DFT results

r2SCAN gives Cu incorporated on the Si sublattice where Si-terminated CoSi2(111) meets Ru(0001) in a coincidence lattice (substituted for Si at a distance of 1.0 Å from the interface, solute areal density 1/(0.86 nm²), lattice-matched with 7:13 surface cells at a relative rotation of 5.2°, Ru lattice strained 2% and 2%) (remark: not checked against measurements; an idealized interface, with no sites tried inside the Ru) a bulk-to-segregation-site energy difference for the solute, substitutional in bulk CoSi2 as reference (negative = exothermic segregation) of 0.25 eV.
PBEsol predicts that P substituting for Co at the coincidence interface of Si-terminated CoSi2(111) with bcc Ta(110) (Γ = 1/1.22 atoms/nm², 5:8 interface supercell, twisted by 24.7°, Ta lattice strained 0.5% and -1.5%) (remark: not checked against measurements; an idealized interface, with no sites tried inside the Ta) has a segregation energy at the most stable site, relative to a substitutional site in bulk CoSi2 (negative = favorable segregation) of -0.01 eV.